| compound | space group | system | method | remark | result |
|---|---|---|---|---|---|
| wurtzite GaN | P63mc | O on N's site next to a vacancy of Ga, charge -2, atom: Ga with 1 O at 1.90 Å and 3 N at 1.92 to 1.95 Å, 1.9 Å from the defect | PBEsol ΔSCF on r2SCAN geometries | such values missed their lab check, which had only other elements | Ga 2p core-level binding energy shift from the defect-free crystal -0.37 eV |
| amorphous InGaZnO_x (In/Ga/Zn molar ratio 4/1/1) | - | O atom (bonded to 4 In; 3.36 Å from the defect) at an O vacancy holding one H (charge +1; as H on metal; the missing O was bonded to 3 In and 1 Ga; nearest metals In at 2.2 Å, In at 2.2 Å, In at 2.3 Å, Ga at 2.4 Å and In at 3.1 Å) | HSE06 on r2SCAN geometries | such values missed their lab check; a learned potential made the glass | electric quadrupole coupling constant C_Q of the O-17 nucleus 3.55 MHz |
| H-Si(111) surface with each top Si atom singly terminated | - | etch step (*Si)SiI3 + H2O(g) → *SiH + SiI3(OH)(g) (H2O breaking the last Si-Si back bond), 1.15 nm² cell | HSE06-D3(BJ)//r2SCAN+rVV10 | r2SCAN+rVV10 missed its lab check on barriers; a lower path may exist | E_a (from the adsorbed state) 1.99 eV; transition state energy E_TS referenced to the free reactants 1.78 eV; energy barrier for the back reaction from the adsorbed product complex 2.34 eV; overall reaction barrier, taken as the greatest climb from any state to a later one on the energy profile including desorption 1.99 eV |
| neutral H-loss channel leading to rearranged CH3OCF2⁻ in gas-phase DEA to CHF2OCH3 | - | parent molecule: difluoromethyl methyl ether | r2SCAN-D4//ωB97X-D3(BJ) | not checked against measurements | 0 K thermochemical threshold energy 0.34 eV |
| Al(CH3)2(ads) + TiF4(ads) → Al(CH3)2F(ads) + TiF3(ads) on Al-terminated γ-TiAl(110) | - | - | RPBE//rev-vdW-DF2 | this method puts whole depositions too far uphill; may include the slab's own magnetism | ΔE of reaction with adsorbates at infinite separation 0.22 eV |
| amorphous Ta2O5 with 4.7 OH per nm² | - | reaction C5H7O2* + H2O → Hacac + OH* at a full inhibitor layer of acetylacetone (enol) (bound by Hacac + OH* → C5H7O2* + H2O; 3.1 per nm²), 1.27 nm² cell, gas at 10 Pa | transition-state theory on HSE06-D3(BJ)//r2SCAN+rVV10 | r2SCAN+rVV10 missed its lab check on layers' densities and losses; one patch of a glass that a learned potential made; the loss may only thin the layer; the slab has a lower form; the top comes before the co-reactant splits; with estimated vibrations | log10 of the net turnover frequency in s⁻¹ at 150 °C, neglecting competing reactions -3.7; log10 of the net turnover frequency in s⁻¹ at 250 °C, neglecting competing reactions -1.5; log10 of the net turnover frequency in s⁻¹ at 350 °C, neglecting competing reactions -0.1; log10 of the net turnover frequency in s⁻¹ at 450 °C, neglecting competing reactions 0.6 |
| Ta(NMe2)5 adsorbed on amorphous Al2O3 with 7.2 F per nm² | - | coverage 0.45 per nm², intact | rev-vdW-DF2//r2SCAN+rVV10 | not checked against measurements; partly dissociated, with a bond stretched by over 18%; one small patch, and a learned potential made the glass; the surface is metastable, as it has a lower form; a bond of the surface opens | adsorption energy (negative if bound) -1.78 eV |
| clean Mo(110) | - | reaction C4H7O* + H2O → butanal + OH* at a full inhibitor layer of butanal (bound by butanal → C4H7O* + ½ H2; 5.9 per nm²), 1.54 nm² cell | RPBE//r2SCAN+rVV10 | r2SCAN+rVV10 missed its lab check on layers' densities and losses; a higher saddle may lie on the way; the reference surface relaxed to a lower form | activation barrier relative to the adsorbed state 0.73 eV; ΔE_TS (vs. separated reactants) 1.27 eV |